{"compound": "quadruple perovskite NdCu3Fe4O12", "method": "r²SCAN+U", "single-axis rms displacement u_rms (Nd, 298 K) [angstrom]": 0.065, "single-axis rms displacement u_rms (Cu, 298 K) [angstrom]": 0.059, "single-axis rms displacement u_rms (Fe, 298 K) [angstrom]": 0.061, "single-axis rms displacement u_rms (O, 298 K) [angstrom]": 0.071}
{"compound": "Sr5Sb3F", "space_group": "I4/mcm", "method": "r²SCAN+rVV10", "single-axis rms displacement u_rms (Sr, 298 K) [angstrom]": 0.119, "single-axis rms displacement u_rms (Sb, 298 K) [angstrom]": 0.106, "single-axis rms displacement u_rms (F, 298 K) [angstrom]": 0.110}
{"compound": "hexagonal KZn(CO3)F", "space_group": "P-6c2, no. 188", "method": "DFT-r2SCAN", "single-axis rms displacement u_rms (K, 298 K) [angstrom]": 0.122, "single-axis rms displacement u_rms (Zn, 298 K) [angstrom]": 0.095, "single-axis rms displacement u_rms (C, 298 K) [angstrom]": 0.090, "single-axis rms displacement u_rms (O, 298 K) [angstrom]": 0.113, "single-axis rms displacement u_rms (F, 298 K) [angstrom]": 0.149}
{"compound": "hexagonal NaY3SiS7", "space_group": "P63, no. 173", "method": "DFT-r2SCAN", "single-axis rms displacement u_rms (Na, 298 K) [angstrom]": 0.094, "single-axis rms displacement u_rms (Y, 298 K) [angstrom]": 0.090, "single-axis rms displacement u_rms (Si, 298 K) [angstrom]": 0.080, "single-axis rms displacement u_rms (S, 298 K) [angstrom]": 0.087}
{"compound": "Ba3Sc2O5Se", "space_group": "P4/mmm", "method": "DFT-r2SCAN", "single-axis rms displacement u_rms (Ba, 298 K) [angstrom]": 0.089, "single-axis rms displacement u_rms (Sc, 298 K) [angstrom]": 0.070, "single-axis rms displacement u_rms (O, 298 K) [angstrom]": 0.096, "single-axis rms displacement u_rms (Se, 298 K) [angstrom]": 0.107}
{"compound": "tetragonal LiAgMnI4", "space_group": "I-4, no. 82", "method": "r²SCAN+U+rVV10", "single-axis rms displacement u_rms (Li, 298 K) [angstrom]": 0.208, "single-axis rms displacement u_rms (Ag, 298 K) [angstrom]": 0.227, "single-axis rms displacement u_rms (Mn, 298 K) [angstrom]": 0.184, "single-axis rms displacement u_rms (I, 298 K) [angstrom]": 0.186}
{"compound": "tetragonal BaAg2Ge2", "space_group": "I4/mmm, no. 139", "method": "DFT-r2SCAN", "single-axis rms displacement u_rms (Ba, 298 K) [angstrom]": 0.094, "single-axis rms displacement u_rms (Ag, 298 K) [angstrom]": 0.123, "single-axis rms displacement u_rms (Ge, 298 K) [angstrom]": 0.102}
{"compound": "monoclinic lithium yttrium tungstate", "space_group": "P2/c, no. 13", "method": "DFT-r2SCAN", "single-axis rms displacement u_rms (Li, 298 K) [angstrom]": 0.149, "single-axis rms displacement u_rms (Y, 298 K) [angstrom]": 0.094, "single-axis rms displacement u_rms (W, 298 K) [angstrom]": 0.079, "single-axis rms displacement u_rms (O, 298 K) [angstrom]": 0.103}
{"compound": "hexagonal Cs2RbAs", "space_group": "P63/mmc, no. 194", "method": "r²SCAN+rVV10", "single-axis rms displacement u_rms (Cs, 298 K) [angstrom]": 0.216, "single-axis rms displacement u_rms (Rb, 298 K) [angstrom]": 0.247, "single-axis rms displacement u_rms (As, 298 K) [angstrom]": 0.171}
{"compound": "rhombohedral iridium trifluoride", "space_group": "R-3c, no. 167", "method": "DFT-r2SCAN", "single-axis rms displacement u_rms (Ir, 298 K) [angstrom]": 0.073, "single-axis rms displacement u_rms (F, 298 K) [angstrom]": 0.104}
{"compound": "TiVO4", "space_group": "C2/m", "method": "r²SCAN+U", "single-axis rms displacement u_rms (Ti, 298 K) [angstrom]": 0.066, "single-axis rms displacement u_rms (V, 298 K) [angstrom]": 0.062, "single-axis rms displacement u_rms (O, 298 K) [angstrom]": 0.084}
{"compound": "TlAs2O6", "space_group": "P-31m", "method": "DFT-r2SCAN", "single-axis rms displacement u_rms (Tl, 298 K) [angstrom]": 0.116, "single-axis rms displacement u_rms (As, 298 K) [angstrom]": 0.067, "single-axis rms displacement u_rms (O, 298 K) [angstrom]": 0.081}
{"compound": "orthorhombic thallium tetrafluoroborate", "space_group": "Pnma, no. 62", "method": "DFT-r2SCAN", "single-axis rms displacement u_rms (Tl, 298 K) [angstrom]": 0.187, "single-axis rms displacement u_rms (B, 298 K) [angstrom]": 0.181, "single-axis rms displacement u_rms (F, 298 K) [angstrom]": 0.239}
{"compound": "monoclinic Sr2PtSbO6", "space_group": "C2/m, no. 12", "method": "DFT-r2SCAN", "single-axis rms displacement u_rms (Sr, 298 K) [angstrom]": 0.086, "single-axis rms displacement u_rms (Pt, 298 K) [angstrom]": 0.063, "single-axis rms displacement u_rms (Sb, 298 K) [angstrom]": 0.062, "single-axis rms displacement u_rms (O, 298 K) [angstrom]": 0.089}
{"compound": "trigonal cadmium hexacyanoruthenate(II)", "space_group": "P-31m, no. 162", "method": "DFT-r2SCAN", "single-axis rms displacement u_rms (Cd, 298 K) [angstrom]": 0.107, "single-axis rms displacement u_rms (Ru, 298 K) [angstrom]": 0.087, "single-axis rms displacement u_rms (C, 298 K) [angstrom]": 0.106, "single-axis rms displacement u_rms (N, 298 K) [angstrom]": 0.132}
{"compound": "trigonal lithium hexafluorozirconate", "method": "DFT-r2SCAN", "single-axis rms displacement u_rms (Li, 298 K) [angstrom]": 0.120, "single-axis rms displacement u_rms (Zr, 298 K) [angstrom]": 0.077, "single-axis rms displacement u_rms (F, 298 K) [angstrom]": 0.104}
{"compound": "orthorhombic YAsTe", "space_group": "Pnma, no. 62", "method": "r²SCAN+rVV10", "single-axis rms displacement u_rms (Y, 298 K) [angstrom]": 0.079, "single-axis rms displacement u_rms (As, 298 K) [angstrom]": 0.083, "single-axis rms displacement u_rms (Te, 298 K) [angstrom]": 0.080}
{"compound": "tetragonal SrPd2Ge2", "space_group": "I4/mmm, no. 139", "method": "DFT-r2SCAN", "single-axis rms displacement u_rms (Sr, 298 K) [angstrom]": 0.096, "single-axis rms displacement u_rms (Pd, 298 K) [angstrom]": 0.117, "single-axis rms displacement u_rms (Ge, 298 K) [angstrom]": 0.104}
{"compound": "AgCoPO4", "space_group": "P-1", "method": "r²SCAN+U", "single-axis rms displacement u_rms (Ag, 298 K) [angstrom]": 0.140, "single-axis rms displacement u_rms (Co, 298 K) [angstrom]": 0.086, "single-axis rms displacement u_rms (P, 298 K) [angstrom]": 0.076, "single-axis rms displacement u_rms (O, 298 K) [angstrom]": 0.103}
{"compound": "Ca3Mn2Si3O12", "space_group": "I41/a", "method": "r²SCAN+U", "single-axis rms displacement u_rms (Ca, 298 K) [angstrom]": 0.078, "single-axis rms displacement u_rms (Mn, 298 K) [angstrom]": 0.063, "single-axis rms displacement u_rms (Si, 298 K) [angstrom]": 0.064, "single-axis rms displacement u_rms (O, 298 K) [angstrom]": 0.079}
{"compound": "monoclinic MnPtS4", "space_group": "C2/m, no. 12", "method": "r²SCAN+rVV10", "single-axis rms displacement u_rms (Mn, 298 K) [angstrom]": 0.088, "single-axis rms displacement u_rms (Pt, 298 K) [angstrom]": 0.077, "single-axis rms displacement u_rms (S, 298 K) [angstrom]": 0.089}
{"compound": "CuAu-ordered InGaP2", "method": "DFT-r2SCAN", "single-axis rms displacement u_rms (In, 298 K) [angstrom]": 0.093, "single-axis rms displacement u_rms (Ga, 298 K) [angstrom]": 0.090, "single-axis rms displacement u_rms (P, 298 K) [angstrom]": 0.086}
{"compound": "monoclinic FeTh2Se5", "space_group": "C2/c, no. 15", "method": "DFT-r2SCAN", "single-axis rms displacement u_rms (Fe, 298 K) [angstrom]": 0.117, "single-axis rms displacement u_rms (Th, 298 K) [angstrom]": 0.089, "single-axis rms displacement u_rms (Se, 298 K) [angstrom]": 0.094}
{"compound": "monoclinic lutetium titanate", "space_group": "C2/m, no. 12", "method": "DFT-r2SCAN", "single-axis rms displacement u_rms (Lu, 298 K) [angstrom]": 0.076, "single-axis rms displacement u_rms (Ti, 298 K) [angstrom]": 0.078, "single-axis rms displacement u_rms (O, 298 K) [angstrom]": 0.102}